When C7H11N3O [P21/m] is calculated with r2SCAN+rVV10, the 2p orbital population per C atom (occupied states) is 2.8, the occupied C 2p band center relative to the valence band maximum is -5.17 eV, the 1s orbital population per H atom (occupied states) is 0.7, the occupied H 1s band center relative to the valence band maximum is -5.85 eV, the 2p orbital population per O atom (occupied states) is 4.7 and the occupied O 2p band center relative to the valence band maximum is -3.48 eV.
When Ag$_2$InAl$_2$ [P4/mbm, No. 127] is calculated with r2SCAN, the 3p orbital population per Al atom (occupied states) is 2.4 and the occupied Al 3p band center relative to the Fermi level is -3.83 eV.
We ran r2SCAN on SrPd5Sn3 [Cmcm] and found that its 4d orbital population per Pd atom (occupied states) is 9.4, its occupied Pd 4d band center relative to the Fermi level is -3.12 eV, its 5s orbital population per Sn atom (occupied states) is 1.5, its occupied Sn 5s band center relative to the Fermi level is -7.76 eV, its 5p orbital population per Sn atom (occupied states) is 2.8 and its occupied Sn 5p band center relative to the Fermi level is -3.15 eV.
We ran r2SCAN on Zr$_5$Ge$_3$O [P6$_3$/mcm, No. 193] and found that its 2p orbital population per O atom (occupied states) is 4.9 and its occupied O 2p band center relative to the Fermi level is -6.47 eV.
When Ca$_3$Ga$_2$Ge$_3$ [Cmcm, No. 63] is calculated with r2SCAN, the 4p orbital population per Ge atom (occupied states) is 3.3 and the occupied Ge 4p band center relative to the Fermi level is -2.78 eV.
We ran r2SCAN on LaPd$_2$ZnAl [I$\bar{4}$m2, No. 119] and found that its 5d orbital population per La atom (occupied states) is 2.1, its occupied La 5d band center relative to the Fermi level is -2.44 eV, its 4f orbital population per La atom (occupied states) is 0.2, its occupied La 4f band center relative to the Fermi level is -1.98 eV, its 4d orbital population per Pd atom (occupied states) is 9.4 and its occupied Pd 4d band center relative to the Fermi level is -3.55 eV.
We ran r2SCAN on Ac2AuP2O [C2/m] and found that its 3p orbital population per P atom (occupied states) is 3.7, its occupied P 3p band center relative to the valence band maximum is -3.14 eV, its 2p orbital population per O atom (occupied states) is 4.6 and its occupied O 2p band center relative to the valence band maximum is -4.22 eV.
We ran r2SCAN+U+rVV10 on Rb$_6$Mn$_2$CrCl$_{12}$ [I4/mmm, No. 139] and found that its 4p orbital population per Rb atom (occupied states) is 6.0, its occupied Rb 4p band center relative to the Fermi level is -11.91 eV, its 3d orbital population per Mn atom (occupied states) is 5.2, its occupied Mn 3d band center relative to the Fermi level is -5.36 eV, its 3d orbital population per Cr atom (occupied states) is 4.6 and its occupied Cr 3d band center relative to the Fermi level is -2.91 eV.